Relaxed structures from a DFT study of the reaction O-H* + VOCl3 → O-VOCl2* + HCl (first ligand exchange) on hydroxylated α-Al2O3(0001), with 15.3 bridging OH per nm²

They can include metastable forms and reference structures, such as a clean host or a free molecule. Learned potentials proposed many of the starting structures, and made any amorphous part.

A slab (Al49Cl2H20O85V), relaxed in r2SCAN+rVV10 with the first 35 atoms held:
157
Lattice="12.5758 0 0 -6.2879 10.891 0 0 0 25" pbc="T T F"
Al 0.001 0 6
Al 8.085 1.556 6
Al 3.594 3.112 6
Al -0.897 4.668 6
Al 7.187 6.224 6
Al 2.696 7.78 6
Al -1.796 9.335 6
O 11.002 0.59 6.137
O 1.299 1.069 6.137
O 3.871 1.453 6.137
O 6.511 2.146 6.137
O 9.383 2.625 6.137
O -0.621 3.009 6.137
O 2.019 3.702 6.137
O 4.892 4.181 6.137
O 7.464 4.565 6.137
O -2.472 5.258 6.137
O 0.401 5.737 6.137
O 2.972 6.121 6.137
O 5.612 6.814 6.137
O -4.091 7.293 6.137
O -1.519 7.677 6.137
O 1.121 8.369 6.137
O 3.994 8.848 6.137
O 6.565 9.233 6.137
O -3.37 9.925 6.137
O -0.498 10.404 6.137
O 2.074 10.789 6.137
Al 5.391 1.038 7.002
Al 0.899 2.594 7.002
Al 8.984 4.149 7.002
Al 4.492 5.705 7.002
Al 0.001 7.261 7.002
Al -4.491 8.817 7.002
Al 3.594 10.373 7.002
Al 2.695 0.518 7.281
Al 10.78 2.074 7.282
Al 6.29 3.63 7.28
Al 1.797 5.186 7.277
Al -2.696 6.742 7.281
Al 5.393 8.299 7.28
Al 0.9 9.857 7.28
O 4.279 0.066 8.284
O 6.789 0.558 8.282
O 9.598 0.934 8.278
O -0.216 1.624 8.283
O 2.298 2.115 8.273
O 5.108 2.489 8.278
O 7.869 3.174 8.282
O 10.383 3.666 8.281
O 0.61 4.049 8.28
O 3.378 4.733 8.276
O 5.889 5.225 8.276
O 8.7 5.597 8.279
O -1.115 6.291 8.281
O 1.398 6.786 8.278
O 4.208 7.156 8.273
O 6.972 7.845 8.275
O -3.09 8.338 8.277
O -0.285 8.714 8.284
O 2.477 9.402 8.28
O 4.994 9.897 8.278
O -4.773 10.267 8.275
Al 3.597 3.107 9.14
Al 2.7 7.785 9.142
Al 8.088 1.555 9.157
Al -0.907 4.665 9.155
Al 7.189 6.222 9.153
Al -1.802 9.336 9.154
Al -6.282 10.89 9.158
Al 5.389 1.034 9.62
Al 0.892 2.582 9.609
Al 8.975 4.146 9.62
Al 4.504 5.706 9.603
Al -0.011 7.278 9.601
Al -4.494 8.818 9.611
Al 3.603 10.381 9.614
O 2.2 3.6 10.439
O 2.969 6.347 10.443
O 8.367 0.124 10.462
O 11.19 0.486 10.471
O 1.116 0.956 10.458
O 3.864 1.675 10.462
O 6.692 2.03 10.476
O 9.203 2.522 10.477
O -0.598 3.247 10.491
O 4.693 4.077 10.471
O 7.449 4.782 10.462
O -2.284 5.138 10.466
O 0.206 5.652 10.462
O 5.801 6.705 10.452
O 8.292 7.181 10.452
O -1.524 7.897 10.472
O 1.306 8.25 10.482
O 3.819 8.741 10.452
O 6.568 9.458 10.462
O -3.181 9.813 10.462
O -0.673 10.288 10.481
Al 1.794 5.195 11.266
Al 2.697 0.51 11.409
Al 10.792 2.08 11.414
Al 6.282 3.626 11.409
Al -2.73 6.727 11.376
Al 5.413 8.302 11.403
Al 0.924 9.857 11.38
Al 12.558 0.017 11.732
Al 8.066 1.58 11.733
Al 3.565 3.124 11.707
Al -0.9 4.702 11.746
Al 7.142 6.236 11.726
Al 2.742 7.808 11.713
Al -1.814 9.342 11.722
O 2.406 2.022 12.537
O 8.672 5.744 12.55
O 4.251 7.317 12.52
O 6.941 0.421 12.609
O 9.606 1.112 12.581
O -0.412 1.537 12.631
O 5.086 2.667 12.576
O 7.645 3.093 12.632
O -1.997 3.56 12.631
O 3.121 4.685 12.598
O 5.998 5.116 12.592
O -1.422 6.192 12.619
O 6.776 7.767 12.616
O -2.973 8.228 12.577
H 7.536 8.372 12.64
O -0.265 8.805 12.617
O 2.278 9.313 12.605
O 5.13 9.782 12.591
O -4.766 10.442 12.575
O -2.212 10.856 12.626
H 4.803 0.606 12.677
H 0.364 2.117 12.681
H 8.38 3.728 12.669
O 0.678 4.407 12.656
H 3.886 5.287 12.679
O 1.605 6.685 12.657
H 0.815 7.251 12.722
H 3.03 9.927 12.67
H -0.853 6.926 12.857
H 7.324 0.168 13.453
H 9.772 1.352 13.493
H 2.501 1.953 13.493
H 5.23 2.871 13.5
H -1.627 3.313 13.484
H 6.29 4.894 13.478
H 8.891 5.921 13.464
H 4.329 7.315 13.479
H -2.745 8.007 13.482
H -0.147 9.179 13.494
H 5.425 9.5 13.46
H -4.596 10.677 13.488
V 1.457 5.113 14.125
O 0.256 5.792 14.874
Cl 3.177 6.191 15.206
Cl 1.714 3.221 15.3

A slab (Al49Cl2H20O85V), relaxed in r2SCAN+rVV10 with the first 35 atoms held:
157
Lattice="12.5758 0 0 -6.2879 10.891 0 0 0 25" pbc="T T F"
Al 0.001 0 6
Al 8.085 1.556 6
Al 3.594 3.112 6
Al -0.897 4.668 6
Al 7.187 6.224 6
Al 2.696 7.78 6
Al -1.796 9.335 6
O 11.002 0.59 6.137
O 1.299 1.069 6.137
O 3.871 1.453 6.137
O 6.511 2.146 6.137
O 9.383 2.625 6.137
O -0.621 3.009 6.137
O 2.019 3.702 6.137
O 4.892 4.181 6.137
O 7.464 4.565 6.137
O -2.472 5.258 6.137
O 0.401 5.737 6.137
O 2.972 6.121 6.137
O 5.612 6.814 6.137
O -4.091 7.293 6.137
O -1.519 7.677 6.137
O 1.121 8.369 6.137
O 3.994 8.848 6.137
O 6.565 9.233 6.137
O -3.37 9.925 6.137
O -0.498 10.404 6.137
O 2.074 10.788 6.137
Al 5.39 1.038 7.002
Al 0.899 2.594 7.002
Al 8.984 4.149 7.002
Al 4.492 5.705 7.002
Al 0.001 7.261 7.002
Al -4.49 8.817 7.002
Al 3.594 10.373 7.002
Al 2.695 0.516 7.282
Al 10.778 2.074 7.282
Al 6.292 3.63 7.281
Al 1.796 5.189 7.277
Al -2.695 6.743 7.28
Al 5.392 8.299 7.281
Al 0.899 9.856 7.282
O 4.274 0.07 8.286
O 6.786 0.56 8.281
O 9.597 0.933 8.281
O -0.216 1.622 8.284
O 2.296 2.115 8.28
O 5.106 2.49 8.283
O 7.87 3.174 8.284
O 10.385 3.665 8.28
O 0.613 4.045 8.282
O 3.378 4.731 8.278
O 5.892 5.223 8.278
O 8.702 5.596 8.277
O -1.116 6.291 8.276
O 1.4 6.786 8.276
O 4.211 7.155 8.273
O 6.973 7.843 8.277
O -3.092 8.341 8.275
O -0.284 8.716 8.281
O 2.476 9.403 8.279
O 4.992 9.894 8.276
O -4.776 10.269 8.278
Al 3.596 3.11 9.14
Al -0.905 4.67 9.149
Al 2.7 7.786 9.148
Al 8.086 1.552 9.16
Al 7.195 6.22 9.152
Al -1.8 9.337 9.159
Al 6.287 10.886 9.153
Al 5.387 1.035 9.621
Al 0.891 2.583 9.605
Al 8.982 4.142 9.62
Al 4.508 5.709 9.598
Al -0.01 7.281 9.605
Al -4.492 8.813 9.612
Al 3.589 10.374 9.618
O 0.21 5.641 10.445
O 2.976 6.346 10.433
O 8.357 0.12 10.468
O 11.185 0.476 10.47
O 1.106 0.961 10.471
O 3.855 1.684 10.472
O 6.689 2.035 10.476
O 9.204 2.517 10.478
O -0.599 3.228 10.492
O 2.201 3.605 10.459
O 4.697 4.081 10.477
O 7.461 4.781 10.466
O -2.278 5.132 10.461
O 5.809 6.696 10.451
O 8.306 7.18 10.459
O -1.527 7.906 10.455
O 1.307 8.249 10.477
O 3.808 8.738 10.456
O 6.561 9.448 10.459
O -3.19 9.814 10.468
O -0.686 10.298 10.476
Al 1.795 5.226 11.265
Al 2.683 0.511 11.395
Al 10.789 2.068 11.416
Al 6.294 3.626 11.408
Al -2.689 6.736 11.382
Al 5.398 8.28 11.391
Al 0.901 9.851 11.406
Al 8.066 1.573 11.737
Al 3.58 3.13 11.703
Al -0.895 4.687 11.731
Al 7.175 6.236 11.724
Al 2.691 7.805 11.734
Al -1.82 9.361 11.738
Al 6.248 10.865 11.723
O 4.242 7.307 12.508
O 4.042 0.005 12.619
O 6.928 0.443 12.605
O 9.606 1.106 12.578
O 2.358 2.076 12.575
O 5.085 2.667 12.584
O 7.654 3.095 12.632
O -1.986 3.552 12.628
O 0.706 4.361 12.632
O 3.193 4.707 12.618
O 6.022 5.118 12.594
H 3.976 5.298 12.591
O 8.714 5.751 12.558
O -1.323 6.211 12.579
O 1.635 6.608 12.638
O 6.777 7.756 12.615
O -2.947 8.222 12.605
H 7.536 8.361 12.649
O -0.275 8.861 12.566
O 2.266 9.311 12.628
O 5.119 9.748 12.592
O -4.771 10.449 12.564
H 4.791 0.621 12.672
O -0.446 1.469 12.664
H 8.392 3.726 12.666
H -0.614 6.865 12.673
H 3.023 9.918 12.68
H 0.402 1.918 12.753
H 1.053 3.465 12.755
H 7.252 0.179 13.469
H 9.777 1.322 13.495
H 2.589 1.956 13.505
H 5.219 2.885 13.507
H -1.646 3.329 13.499
H 6.326 4.882 13.473
H 8.904 5.963 13.472
H 4.35 7.359 13.46
H -2.598 7.953 13.459
H -0.073 8.985 13.495
H 5.428 9.47 13.458
H -4.575 10.607 13.487
V 1.926 5.658 14.13
O 3.133 6.408 14.81
Cl 2.133 3.636 15.224
Cl 0.208 6.343 15.338

A slab (Al49Cl2H20O85V), relaxed in r2SCAN+rVV10 with the first 35 atoms held:
157
Lattice="12.5758 0 0 -6.2879 10.891 0 0 0 25" pbc="T T F"
Al 0.001 0 6
Al 8.085 1.556 6
Al 3.594 3.112 6
Al -0.897 4.668 6
Al 7.187 6.224 6
Al 2.696 7.78 6
Al -1.796 9.335 6
O 11.002 0.59 6.137
O 1.299 1.069 6.137
O 3.871 1.453 6.137
O 6.511 2.146 6.137
O 9.383 2.625 6.137
O -0.621 3.009 6.137
O 2.019 3.702 6.137
O 4.892 4.181 6.137
O 7.464 4.565 6.137
O -2.472 5.258 6.137
O 0.401 5.737 6.137
O 2.972 6.121 6.137
O 5.612 6.814 6.137
O -4.091 7.293 6.137
O -1.519 7.677 6.137
O 1.121 8.369 6.137
O 3.994 8.848 6.137
O 6.565 9.233 6.137
O -3.37 9.925 6.137
O -0.498 10.404 6.137
O 2.074 10.788 6.137
Al 5.39 1.038 7.002
Al 0.899 2.594 7.002
Al 8.984 4.149 7.002
Al 4.492 5.705 7.002
Al 0.001 7.261 7.002
Al -4.49 8.817 7.002
Al 3.594 10.373 7.002
Al 2.695 0.517 7.283
Al 10.78 2.072 7.282
Al 6.291 3.63 7.28
Al 1.798 5.188 7.281
Al -2.696 6.743 7.277
Al 5.39 8.3 7.283
Al 0.9 9.855 7.279
O 4.277 0.07 8.281
O 6.789 0.56 8.277
O 9.6 0.932 8.277
O -0.213 1.623 8.282
O 2.297 2.125 8.295
O 5.11 2.494 8.284
O 7.87 3.174 8.279
O 10.382 3.668 8.275
O 0.621 4.045 8.289
O 3.377 4.725 8.288
O 5.885 5.219 8.283
O 8.697 5.598 8.273
O -1.118 6.29 8.27
O 1.401 6.78 8.276
O 4.203 7.149 8.28
O 6.971 7.844 8.275
O -3.091 8.34 8.273
O -0.285 8.714 8.275
O 2.478 9.401 8.274
O 4.993 9.894 8.276
O -4.774 10.27 8.277
Al -0.907 4.668 9.139
Al 7.187 6.222 9.146
Al -1.798 9.337 9.15
Al 8.09 1.551 9.154
Al 3.605 3.11 9.153
Al 2.694 7.785 9.152
Al -6.286 10.889 9.159
Al 5.399 1.033 9.615
Al 0.896 2.59 9.623
Al 8.974 4.144 9.61
Al 4.494 5.706 9.615
Al -0.007 7.279 9.597
Al -4.495 8.817 9.609
Al 3.595 10.369 9.615
O 0.18 5.64 10.434
O 8.311 7.183 10.449
O 8.363 0.118 10.46
O 11.188 0.476 10.468
O 1.114 0.961 10.465
O 3.869 1.676 10.458
O 6.697 2.037 10.466
O 9.199 2.517 10.466
O -0.621 3.234 10.468
O 2.21 3.618 10.535
O 4.681 4.082 10.515
O 7.461 4.787 10.457
O -2.296 5.141 10.46
O 2.969 6.301 10.474
O 5.805 6.704 10.452
O -1.519 7.9 10.456
O 1.317 8.243 10.454
O 3.809 8.729 10.451
O 6.566 9.458 10.458
O -3.18 9.808 10.46
O -0.674 10.293 10.464
Al 1.711 5.222 11.319
Al 2.694 0.495 11.386
Al 10.78 2.062 11.396
Al 6.301 3.64 11.4
Al -2.69 6.743 11.383
Al 5.401 8.299 11.404
Al 0.922 9.834 11.388
Al 12.552 0.007 11.741
Al 8.062 1.574 11.727
Al 3.597 3.081 11.73
Al -0.95 4.675 11.71
Al 7.19 6.255 11.708
Al 2.725 7.776 11.732
Al -1.802 9.349 11.72
O 6.945 0.429 12.61
O 9.602 1.1 12.568
O -0.424 1.537 12.629
O 2.438 1.972 12.565
O 5.14 2.64 12.566
O 7.654 3.1 12.625
O -2.048 3.549 12.614
O 0.613 4.254 12.576
O 6.019 5.153 12.559
O 8.717 5.76 12.557
O -1.315 6.207 12.611
O 1.591 6.626 12.552
H -0.577 6.84 12.62
O 4.256 7.365 12.595
O 6.798 7.772 12.598
O -2.936 8.221 12.596
H 7.543 8.394 12.627
O -0.262 8.857 12.561
O 2.283 9.296 12.611
O 5.118 9.774 12.582
O -4.763 10.422 12.561
O -2.214 10.863 12.62
H 4.825 0.586 12.653
H 0.334 2.143 12.669
H 8.402 3.718 12.674
H 4.553 6.446 12.664
H 3.045 9.897 12.663
O 3.226 4.49 13.001
H 7.33 0.153 13.445
H -1.664 3.272 13.449
H 0.633 4.658 13.447
H -2.579 7.95 13.445
H 5.347 9.415 13.443
H 9.778 1.321 13.482
H 2.689 1.714 13.454
H 5.406 2.764 13.477
H 6.253 4.941 13.466
H 8.864 6.004 13.471
H 1.788 6.504 13.49
H -0.091 9.103 13.471
H -4.585 10.602 13.483
V 3.212 4.565 14.681
O 2.371 5.851 15.077
Cl 2.188 2.851 15.552
Cl 5.206 4.637 15.571
